Calculated properties

[CCSD(T)//ωB97X-D3(BJ)] gas-phase dissociative electron attachment e⁻ + AlH2(OtBu) → AlH(OtBu) + H⁻ (remark: not checked against measurements): thermochemical threshold E_th(0 K) = 2.87 eV
[PBE0-D3(BJ)//ωB97X-D3(BJ)] gas-phase ion-pair formation e⁻ + ZnEt(SMe) → Zn(SMe)⁻ + C2H5⁺ + e⁻ (remark: not checked against measurements): thermochemical threshold E_th(0 K) = 9.28 eV
[ωB97M-V//ωB97X-D3(BJ)] e + CCl → C+ + Cl- + e (ion-pair production, gas phase) (remark: not checked against measurements): thermochemical threshold E_th(0 K) = 11.90 eV
[ωB97M-V//ωB97X-D3(BJ)] gas-phase dissociative ionization e⁻ + Y(EtCp) → Y⁺ + EtCp + 2 e⁻ (remark: not checked against measurements; a ground state's spin is unsure; spin-contaminated): thermochemical threshold E_th(0 K) = 10.16 eV
[ωB97M-V//ωB97X-D3(BJ)] the gas-phase ion-pair formation e⁻ + RuCl2(CO) → RuCl2⁻ + CO⁺ + e⁻ (remark: not checked against measurements): thermochemical threshold E_th(0 K) = 12.60 eV
[ωB97M-V//ωB97X-D3(BJ)] dissociative ionization of gaseous POCl2 into POCl + Cl⁺ + 2 e⁻ by electron impact (remark: not checked against measurements): thermochemical threshold E_th(0 K) = 14.55 eV
[B2GP-PLYP-D3(BJ)//ωB97X-D3(BJ)] the gas-phase dissociative ionization e⁻ + TaCl2Br3 → TaCl2Br2⁺ + Br + 2 e⁻ (remark: not checked against measurements): thermochemical threshold E_th(0 K) = 9.93 eV
[PBE0-D3(BJ)//ωB97X-D3(BJ)] the gas-phase dissociative electron attachment e⁻ + La(iPrCp)3 → La(iPrCp)2⁻ + iPrCp (remark: not checked against measurements; a ground state's spin is unsure): thermochemical threshold E_th(0 K) = 3.68 eV
[B2GP-PLYP-D3(BJ)//ωB97X-D3(BJ)] the gas-phase dissociative ionization e⁻ + CoCp(OH2) → CoCp + H2O⁺ + 2 e⁻ (remark: not checked against measurements): thermochemical threshold E_th(0 K) = 13.34 eV
[ωB97M-V//ωB97X-D3(BJ)] the gas-phase dissociative ionization e⁻ + GeMe3(NMe2) → GeMe2(NMe2)⁺ + CH3 + 2 e⁻ (remark: not checked against measurements): thermochemical threshold E_th(0 K) = 8.98 eV
[CCSD(T)//ωB97X-D3(BJ)] gas-phase dissociative electron attachment e⁻ + Hf(OiPr) → Hf + OiPr⁻ (remark: not checked against measurements; an atom's spin-orbit lowering may be too small): thermochemical threshold E_th(0 K) = 3.61 eV
[ωB97M-V//ωB97X-D3(BJ)] the gas-phase ion-pair formation e⁻ + MoOCl(OH) → MoO(OH)⁺ + Cl⁻ + e⁻ (remark: not checked against measurements): thermochemical threshold E_th(0 K) = 8.62 eV
[ωB97M-V//ωB97X-D3(BJ)] electron-impact fragmentation of InCl2(NSi2H6) gas into the cation InCl(NSi2H6)⁺ and the atomic anion Cl⁻ (remark: not checked against measurements): thermochemical threshold E_th(0 K) = 7.62 eV
[PBE0-D3(BJ)//ωB97X-D3(BJ)] the gas-phase dissociative electron attachment e⁻ + Me2C=CH2 → CH3CCH2 + CH3⁻, parent molecule: isobutene (remark: not checked against measurements): thermochemical threshold E_th(0 K) = 4.17 eV
[ωB97M-V//ωB97X-D3(BJ)] e + Rh(O2CH)2 → O2CH + Rh(O2CH)+ + 2e (dissociative ionization, gas phase) (remark: not checked against measurements): thermochemical threshold E_th(0 K) = 12.32 eV
[r2SCAN-D4//ωB97X-D3(BJ)] the gas-phase ion-pair formation e⁻ + BMeF → BMe⁺ + F⁻ + e⁻ (remark: not checked against measurements): thermochemical threshold E_th(0 K) = 11.42 eV
[PBE0-D3(BJ)//ωB97X-D3(BJ)] the gas-phase dissociative ionization e⁻ + SiClBrI2 → SiBrI2⁺ + Cl + 2 e⁻ (remark: not checked against measurements): thermochemical threshold E_th(0 K) = 11.65 eV
[CCSD(T)//ωB97X-D3(BJ)] gas-phase dissociative electron attachment e⁻ + BMe(OtBu) → BMe + OtBu⁻ (remark: not checked against measurements): thermochemical threshold E_th(0 K) = 2.79 eV
[PBE0-D3(BJ)//ωB97X-D3(BJ)] gas-phase dissociative electron attachment e⁻ + AsEt2 → AsEt⁻ + C2H5 (remark: not checked against measurements): thermochemical threshold E_th(0 K) = 1.64 eV
[PBE0-D3(BJ)//ωB97X-D3(BJ)] the gas-phase dissociative electron attachment e⁻ + WF6(NHMe2) → WF6⁻ + HNMe2 (remark: not checked against measurements): thermochemical threshold E_th(0 K) = -2.35 eV
[B2GP-PLYP-D3(BJ)//ωB97X-D3(BJ)] the gas-phase dissociative ionization e⁻ + SiMe3(nBu) → SiMe3 + nBu⁺ (rearranged) + 2 e⁻ (remark: not checked against measurements): thermochemical threshold E_th(0 K) = 10.78 eV
[r2SCAN-D4//ωB97X-D3(BJ)] electron-impact fragmentation of CFClBr2 gas into the cation CFClBr⁺ and the atomic anion Br⁻ (remark: not checked against measurements): thermochemical threshold E_th(0 K) = 7.18 eV
[ωB97M-V//ωB97X-D3(BJ)] gas-phase dissociative electron attachment e⁻ + InCpMe → InCp + CH3⁻ (remark: not checked against measurements): thermochemical threshold E_th(0 K) = 0.15 eV
[ωB97M-V//ωB97X-D3(BJ)] gas-phase dissociative ionization e⁻ + Ti(vinyl)(OMe)3 → Ti(vinyl)(OMe)2⁺ (rearranged) + OCH3 + 2 e⁻ (remark: not checked against measurements): thermochemical threshold E_th(0 K) = 10.56 eV
[B2GP-PLYP-D3(BJ)//ωB97X-D3(BJ)] the gas-phase dissociative ionization e⁻ + Ru(allyl)Br(CO)2 → Ru(allyl)(CO)2 + Br⁺ + 2 e⁻ (remark: not checked against measurements): thermochemical threshold E_th(0 K) = 14.36 eV
[r2SCAN-D4//ωB97X-D3(BJ)] gas-phase ion-pair formation e⁻ + ZnEt2(NMe3) → ZnEt(NMe3)⁺ + C2H5⁻ + e⁻ (remark: not checked against measurements): thermochemical threshold E_th(0 K) = 7.78 eV
[ωB97M-V//ωB97X-D3(BJ)] the gas-phase dissociative ionization e⁻ + Mg(NH2)(NEt2) → Mg(NEt2) + NH2⁺ + 2 e⁻ (remark: not checked against measurements): thermochemical threshold E_th(0 K) = 14.84 eV
[r2SCAN-D4//ωB97X-D3(BJ)] the gas-phase dissociative ionization e⁻ + ZnCl(NEt2) → Zn(NEt2) + Cl⁺ + 2 e⁻ (remark: not checked against measurements): thermochemical threshold E_th(0 K) = 17.65 eV
[CCSD(T)//ωB97X-D3(BJ)] gas-phase dissociative electron attachment e⁻ + GaH2(NHtBu) → GaH2⁻ + NHtBu (remark: not checked against measurements): thermochemical threshold E_th(0 K) = 2.65 eV
[r2SCAN-D4//ωB97X-D3(BJ)] gas-phase DEA reaction AsO2F + e⁻ → AsO2 + F⁻ (remark: not checked against measurements): thermochemical threshold E_th(0 K) = 0.45 eV
[B2GP-PLYP-D3(BJ)//ωB97X-D3(BJ)] WF2⁻ formation by electron attachment to gas-phase WSF2 with loss of a neutral sulfur atom (remark: not checked against measurements; a ground state's spin is unsure): thermochemical threshold E_th(0 K) = 4.52 eV
[PBE0-D3(BJ)//ωB97X-D3(BJ)] the gas-phase ion-pair formation e⁻ + Ta(NtBu)(NEtMe)3 → Ta(NEtMe)3⁺ + NtBu⁻ + e⁻ (remark: not checked against measurements): thermochemical threshold E_th(0 K) = 10.61 eV